We ran r2SCAN+rVV10 on CuGeAsTe [R3m] and found that its heat of formation is -0.04 eV per atom. We ran PET-MAD-S 1.6 (machine-learned potential) on rhombohedral Mo3WTi4C4 [R3m] (remark: doubtful: the cell is unstable against strain in DFT) and found that its G_VRH is 90.25 GPa, its Young's modulus (Voigt–Reuss–Hill average) is 237.8 GPa, its elastic stiffness coefficient c11 is 364.0 GPa, its elastic stiffness coefficient c12 is 158.5 GPa, its elastic stiffness coefficient c13 is 133.2 GPa and its elastic stiffness coefficient c33 is 377.6 GPa. We ran r2SCAN on orthorhombic WMo2N6 [C222] and found that its density is 4.119 g/cm³, its average nearest-neighbor distance ⟨dNN⟩ is 1.837 angstrom, its lattice parameter along the a axis is 5.787 angstrom, its lattice parameter b is 10.05 angstrom, its lattice constant c is 6.375 angstrom and its mean interatomic distance between tungsten and its 4 nearest neighbouring atoms is 1.843 angstrom. When rhombohedral ZrMgN2 [R-3m] is calculated with r2SCAN, the calculated Eg^dir is 2.488 eV.